Within r2SCAN on r2SCAN+rVV10 geometries, the reaction Al-O + CH3OH → Al-OCH3 + H-O of one molecule with one Al-O bond in LaAlO3 in non-crystalline form (average of 3 typical bonds) (remark: the same calculation in r2SCAN+rVV10 missed its lab check on reaction energies; a learned potential made the glass; the search is unsure in glasses with a metal; many such bonds gave no path; at some sites the attacked bond doesn't fully break) is found to have a reaction energy relative to the gas-phase molecule and the pristine glass (negative = exothermic) of 2.53 eV.

Within HSE06 on r2SCAN geometries, an O atom (bonded to 2 In and 1 Ga; 3.21 Å from the defect) at interstitial H (charge +1; as a hydroxyl; nearest metals Ga at 2.5 Å, Ga at 2.6 Å, In at 2.8 Å, Ga at 2.8 Å and Ga at 2.8 Å) in amorphous In-Ga oxide (In:Ga = 1:5) (remark: such values missed their lab check; a learned potential made the glass; includes a lasting rearrangement of the glass) is found to have an electric quadrupole coupling constant C_Q of the O-17 nucleus of 4.83 MHz.

An In atom (with a share of the trapped electrons; neighbours O at 2.15, 2.26, 2.30, 2.37 and 2.62 Å; nearest metal In at 2.90 Å; 2.84 Å from the defect) at interstitial H (charge -1; as a hydroxyl; nearest metals Zn at 2.6 Å, Zn at 2.7 Å, Ga at 2.7 Å, In at 2.8 Å and Ga at 2.9 Å) in amorphous In-Ga-Zn oxide (In:Ga:Zn = 1:3:2) was studied in HSE06 ΔSCF on r2SCAN geometries (remark: not checked against measurements; a learned potential made the glass; metals trap two of the electrons, and in HSE06 such forms are almost never as stable as charge +1; without the cell's charged background, about 0.2 eV higher per unit of positive charge), where its E_B(In 3d) − ⟨E_B(In 3d, defect-free film)⟩ equals 0.06 eV.

Vacancy-mediated rhenium diffusion in ZrSi2 (zirconium disilicide) [Cmcm] (substitutional on the Zr site, bound to V_Zr, lattice parameters c < a < b) was studied in RPBE on r2SCAN geometries (remark: not checked against measurements; an upper bound; activation energies built on it missed their lab check), where its migration energy along [100] equals 3.83 eV, its upper bound on E_m for in-plane migration in (010) equals 4.12 eV and its highest saddle-point energy for solute jumps, relative to the most stable solute–vacancy pair equals 3.27 eV.

A Pt_Hf center in HfZrO4 (hafnium zirconate) [Pc] (polar orthorhombic phase, Hf and Zr in alternate (001) planes, charge +1, spin 1/2, about C1 symmetry, nucleus: O with 2 Zr at 2.05 to 2.15 Å and 1 Hf at 2.14 Å, 2.9 Å from the atom with the most spin) was studied in r2SCAN on HSE06 geometries (remark: in a test radical the isotropic part was over 25% off the all-electron value), where its isotropic ¹⁷O hyperfine constant A_iso equals -3.15 MHz and its ¹⁷O dipolar hyperfine coupling T (A∥ = a_iso + 2T) equals -2.35 MHz.

An O atom (bonded to 3 In and 1 Zn at 2.04 to 2.29 Å) in amorphous In-Zn oxide (In:Zn = 1:2) (defect-free, quenched sample 3) was studied in HSE06 on r2SCAN geometries (remark: such values missed their lab check; a learned potential made the glass), where its electric quadrupole coupling constant C_Q of the O-17 nucleus equals 2.80 MHz.

Within harmonic transition-state theory on rev-vdW-DF2, the dissociation of adsorbed (CH3)3CNH2 into adsorbed CH3C(CH2)(CH3)NH2 and H on the Ru(0001) surface precovered with 1.9 MeCp ligands per nm² (in-plane cell area 1.59 nm²) (remark: this method missed its lab check on clean surfaces' barriers; may be too fast, as any rise to the separated fragments isn't counted) is found to have a log10 of the rate constant of the forward reaction in s⁻¹ at 200 °C of 6.1, a log10 of the rate constant of the forward reaction in s⁻¹ at 300 °C of 7.2 and a log10 of the rate constant of the forward reaction in s⁻¹ at 400 °C of 8.0.

A C atom (bonded to H, O and 2 C) of intact adsorbed iPrOH on hydroxylated monoclinic HfO2 (001) facet with 7.6 μ-OH groups per nm² (0.95 nm⁻² coverage) was studied in r2SCAN ΔSCF on r2SCAN+rVV10 geometries (remark: not checked against measurements), where its ΔE_B(C 1s) relative to C(H, O, 2 C) in gaseous iPrOH equals -0.16 eV, its initial-state part of the C 1s shift (relative to C bonded to H, O and 2 C in gaseous iPrOH) equals 1.03 eV and its final-state (screening) part of the C 1s shift (relative to C bonded to H, O and 2 C in gaseous iPrOH) equals -1.19 eV.

Within r2SCAN ΔSCF on r2SCAN+rVV10 geometries, a C atom (bonded to 3 H and In; one of 3 alike) of intact adsorbed InMe3 on hydroxylated anatase TiO2(001), with 4.7 terminal OH per nm² (coverage 0.78 per nm²) (remark: not checked against measurements; the real surface's full reconstruction is left out) is found to have a C 1s core-electron binding energy shift (ΔCEBE) from C attached to 3 H and one In in gaseous Me3In of -0.85 eV, an initial-state component of the C 1s core-level shift (CLS) with respect to C bonded to 3 H and In in the free InMe3 molecule of 0.18 eV and a ΔBE_FS(C 1s) vs. C bonded to 3 H and In in gas-phase In(CH3)3 of -1.03 eV.

A Ga atom (bonded to 5 O; 2.03 Å from the defect) at an O vacancy holding one H (charge +1; as H on metal; the missing O was bonded to 3 Ga; nearest metals Ga at 1.8 Å, Ga at 1.8 Å, Ga at 2.0 Å, Zn at 2.9 Å and Ga at 3.0 Å) in amorphous gallium zinc oxide with an atomic Ga:Zn ratio of 5:1 was studied in r²SCAN (remark: such values missed their lab check; a learned potential made the glass), where its ⁷¹Ga C_Q equals -14.9 MHz and its quadrupole asymmetry parameter η equals 0.51.

A Si_Y-N_O pair in cubic yttrium sesquioxide [Ia-3] (charge state -2, at the Y site coordinated by 6 O at 2.25–2.33 Å) was studied in r²SCAN, where its Bader partial charge q on one oxygen atom lying 4.1 Å from the defect center equals -1.46 e, its Bader partial charge q on one oxygen atom lying 4.2 Å from the defect center equals -1.47 e and its Y Bader charge averaged over 2 atoms located 4.4 Å from the center of the defect equals 2.19 e.

Vacancy-mediated lanthanum diffusion in RhAl (rhodium aluminide) [Pm-3m] (replacing aluminum, with an aluminum-site vacancy as its partner) was studied in r²SCAN (remark: not checked against measurements; an upper bound; activation energies built on it missed their lab check), where its barrier to long-range 3D migration equals 2.21 eV and its highest saddle-point energy for solute jumps, relative to the most stable solute–vacancy pair equals 0.18 eV.

oxygen vacancy near the HfO2/GaAs(110) interface (2.0 Å into amorphous HfO2 from interface 1, the upper GaAs(110) face against HfO2, site bonded to 3 Hf) was studied in HSE (remark: one site in one model; one charge is only metastable; the glass itself may hold the carrier; this method missed its lab check), where its 0/-1 trap level above the GaAs valence band edge equals 1.51 eV, its (0/-1) charge transition level below the CBM of GaAs equals -0.26 eV, its 0/-1 CTL referenced to the VBM of amorphous HfO2 equals 4.97 eV and its trap level (0/-1) below E_C of a-HfO2 equals 0.59 eV.

Within B3LYP-D4/C-PCM, Hf-N scission by HF2⁻ at an oxidized Hf nitride surface (aqueous, cluster model HfF3-NHHf(OH)3) (with 3 extra explicit water molecules and 1 M etchant, route where the new group first attaches to the metal) (remark: this method missed its lab check; the metal has fewer neighbors than in many solids, so may react far more easily than its film; the metal may hold too few waters; ωB97M-V's barriers on metals are below measured ones; forms with a further bridge, which can be much lower, were left out) is found to have a free energy rise between the two structures that determine the ωB97M-V barrier (25 °C) of 68.3 kJ/mol.

Within RPBE, a W_Fe center in bcc elemental iron (remark: this method missed its lab check) is found to have a relaxation volume ΔV_rel of 6.6 Å^3, a rate of change of formation energy with (110) in-plane biaxial tensile strain of -81 meV/% and a formation energy change per unit tensile strain under [100] uniaxial stress of -22 meV/%.

Within RPBE on r2SCAN geometries, dissolved Os in WSi2 [I4/mmm] (rich limits set by the pure elements or spontaneous vacancies, ignoring other compounds) (remark: the same calculation in r2SCAN missed its lab check; may not be converged with the cell's size; this route is in doubt) is found to have an activation energy for W-vacancy-mediated diffusion at equilibrium under W-rich conditions, referenced to the most stable site of 9.01 eV and a Q (V_W mechanism, equilibrium, Si-rich, from the most stable site) of 8.10 eV.

Within r2SCAN molecular dynamics, one impact of a neutral 25 eV Ar atom on restructured bare β-Si3N4(0001) surface (θ = 0° from the surface normal, impact parameter b = 1.78 Å (N, depth 0.8 Å) and 0.46 Å (Si, depth 1.9 Å), T_slab = 0 K, depth = 0 at the topmost host atom, negative above) (remark: one trajectory, not a mean) is found to have a slab kinetic energy at 1.2 fs of 0.00 eV, a slab kinetic energy at 7.1 fs of 0.00 eV, a slab kinetic energy at 13.1 fs of 0.03 eV, a slab kinetic energy at 19.2 fs of 0.36 eV, a slab kinetic energy at 26.4 fs of 2.53 eV and a slab kinetic energy at 28.3 fs of 4.22 eV.

A freestanding [100]-oriented nanowire, 0.47 nm in diameter, of OsSi (osmium monosilicide) [Pm-3m] (4 atoms per unit cell, composition Os2Si2) was studied in r²SCAN (remark: magnetic here, unlike the bulk, perhaps spuriously; another spin state competes), where its largest local magnetic moment on any atom equals 0.09 Bohr magnetons, its minimum local magnetic moment (negative if antiparallel to the largest) equals 0.08 Bohr magnetons and its Σμ_i over all atoms in the 4-atom cell equals 0.34 Bohr magnetons.

Ge(GeH3)(OH)2-GeH3 (Ge cluster model), second transition state of Ge-Ge bond cleavage by OH⁻ in aqueous solution (6 further explicit waters, etchant at 1 mol/L, associative path; at this point: Ge-Ge breaks) was studied in B3LYP-D4/C-PCM, where its Ge–Ge(leaving group) distance equals 3.245 Å and its imaginary frequency magnitude equals 65 cm⁻¹.

the aqueous cleavage of the Ta-O bond of TaO(OH)2-OTaO(OH)2 (a cluster model of Ta2O5) by HF2⁻ (3 further explicit waters, etchant at 1 mol/L, a path on which the metal first binds the new group) was studied in PBE0-D3(BJ)/SMD//B3LYP-D4 (remark: this method missed its lab check; includes the metal's uptake of water; the metal may hold too few waters; forms with a further bridge, which can be much lower, were left out), where its Gibbs free energy of the reactant complex relative to the separated reactants at 25 °C equals -57.8 kJ/mol, its Gibbs free energy difference ΔG at 25 °C of transition state 1 (Ta-F formation accompanied by H transfer) with respect to the sum of the isolated reactants equals -28.0 kJ/mol, its ΔG of TS2 vs. separated reactants (H transfer, 25 °C) equals -69.3 kJ/mol, its ΔG of the second intermediate vs. separated reactants (bond intact, new ligand other than H2O on the metal, 25 °C) equals -93.7 kJ/mol and its ΔG(TS3, Ta–F formation) vs. separated reactants at 25 °C equals -73.4 kJ/mol.

Ag migration by the vacancy mechanism in NbB2 [P6/mmm] (on Nb's site, paired with a vacancy of Nb) was studied in PBEsol on r2SCAN geometries (remark: not checked against measurements), where its vacancy–solute binding energy, positive for attraction equals 0.05 eV.

the ligand exchange reaction [Fe(H2O)6]³⁺ + C7H5O2⁻ → [Fe(C7H5O2)(H2O)5]²⁺ + H2O in water (ligand, in any protonation state: benzoate) was studied in ωB97M-V/SMD//B3LYP-D4 with no outer waters (remark: this method missed its lab check; the method's mean absolute error on like measurements is 9.3 log units), where its lg K for complex formation at 25 °C equals 14.4 and its Δ_rG° at 25 °C equals -82.0 kJ/mol.

Within HSE06-D3(BJ)//r2SCAN+rVV10, the reaction Si-H* + Si3H8 → Si-SiH2(SiH3)* + SiH4 (ligand exchange on a hydrogen-ended surface) on Si(100)-(2×1), with one H on each dimer atom (1.18 nm² cell) (remark: its k-points omit Γ, so the gap may be too wide) is found to have a computed thin-slab band gap including surface states before the reaction of 2.12 eV, an E_HOMO − E_vac of the slab before the reaction step of -5.50 eV, a lowest unoccupied eigenvalue of the slab prior to the step (E_vac = 0) of -3.38 eV, a computed HOMO–LUMO gap of the thin slab at the TS (including surface states) of 2.10 eV, a computed thin-slab band gap including surface states after the reaction and removal of any gaseous product of 2.12 eV and a top of the slab's occupied states referenced to vacuum after the step once any gaseous product has left of -5.49 eV.

A Cl atom (bonded to 3 Ir of the surface) of the adsorbed product of the step TiCl4 → TiCl3* + Cl* on bare Ir(111) (coverage 0.98 per nm²) was studied in PBEsol ΔSCF on r2SCAN+rVV10 geometries (remark: not checked against measurements; the product may have lower forms), where its ΔBE(Cl 2p3/2) vs. Cl bonded to Ti in TiCl4(g) (adsorbate-free surface work function Φ added) equals -1.51 eV.

crystalline InGaZnO4 (R3m) containing 4.9×10²⁰ cm⁻³ of substitutional Hf on 4% of the Zn positions (Ga/Zn layer-ordered crystal, periodic neutral dopants, pristine r2SCAN cell, no SOC) was studied in r²SCAN (remark: not checked against measurements), where its electron–dopant coupling strength (RMS matrix element × cell volume, Δk = 0.50 Å⁻¹, 0.80 eV from the CB edge) equals 61 eV Å³.

Within r2SCAN-D4//ωB97X-D3(BJ), the gas-phase dissociative ionization e⁻ + SnCl(NMe2) → SnCl + NMe2⁺ (rearranged) + 2 e⁻ (remark: not checked against measurements) is found to have a thermochemical reaction threshold ΔE(0 K) of 8.62 eV.

A C atom (in C9H21O3Ti; bonded to H, O and 2 C; C-O 1.41 Å, C-C 1.52 Å; one of 2 alike) of the adsorbed product of the step O-H* + Ti(OiPr)4 → O-Ti(OiPr)3* + iPrOH on hydroxylated wurtzite ZnO(0001), with 5.6 bridging OH per nm² (coverage 0.92 per nm²) was studied in r2SCAN ΔSCF on r2SCAN+rVV10 geometries (remark: its lab check passed, but had no case like this; the slab has an unscreened polarization field; the slab's own field lowers the top's lines by roughly 0.2 eV against the substrate's; the product may have lower forms), where its C 1s core-level binding energy (CLBE, from the surface's pre-adsorption vacuum level, aligned to one measured peak) equals 289.04 eV.

Within HSE06 on r2SCAN geometries, a Zn atom (bonded to 4 O; 2.65 Å from the defect) at interstitial H (charge -1; as H on metal; nearest metals Ga at 1.7 Å, Ga at 1.8 Å, Zn at 2.7 Å, Zn at 3.0 Å and Ga at 3.1 Å) in amorphous Ga-Zn oxide (Ga:Zn = 2:1) (remark: such values missed their lab check; a learned potential made the glass; usually not the lowest form at this charge) is found to have a C_Q(⁶⁷Zn) of 23.6 MHz.

Within LAK on r2SCAN geometries, As-doped ZnO (P63mc, 2.78% of Zn sites substituted, 1.2×10²¹ cm⁻³) (periodic neutral dopants, r2SCAN lattice of the undoped material, dopant site symmetry m, SOC not included) (remark: the same calculation in HSE06 missed its lab check; another form is close in energy, and other methods may prefer it) is found to have a Fermi level with the valence band maximum set to zero of 2.689 eV, an increase in the optical gap ΔE_g,opt of 1.362 eV, an optical effective mass of the conduction electrons of 0.512 mₑ and an unscreened Drude plasma energy of 1.78 eV.

the aqueous conversion of [Cd(C2HO4)(H2O)5]⁺ (octahedral, singlet, ligand bound by 1 carboxyl O, protonated at carboxyl O) to [Cd(C2HO4)(H2O)6]⁺ (pentagonal bipyramidal, singlet, ligand bound by 1 carboxyl O, protonated at carboxyl O) (balanced by liquid water; ligand, in any protonation state: oxalate) was studied in LC-ωPBE-D3(BJ)/SMD//B3LYP-D4 with no outer waters (remark: not checked against measurements), where its standard Gibbs free energy change at 25 °C equals 14.8 kJ/mol.

Within r²SCAN, GaP (F-43m) with Zn replacing 1.56% of the Ga atoms (3.9×10²⁰ cm⁻³) (periodically repeated neutral dopants, lattice constants fixed at the undoped r2SCAN values, no SOC) (remark: not checked against measurements) is found to have a ratio of doped to pristine band group velocity at the Fermi level, with supercell folding corrected for of 0.97, a Fermi-surface spectral weight of the unfolded band of 94 %, a Zn-projected weight of the band at E_F of 1.8 % and a projection of the pristine host band onto the atom the dopant replaces, at the Fermi surface of 0.4 %.

Vacancy-mediated sodium diffusion in Ti2CN [I4_1/amd] (ordered compound, not a random alloy, X_Ti–V_Ti pair (X = migrating atom)) was studied in PBEsol on r2SCAN geometries (remark: not checked against measurements), where its vacancy–solute binding energy, positive for attraction equals -0.08 eV.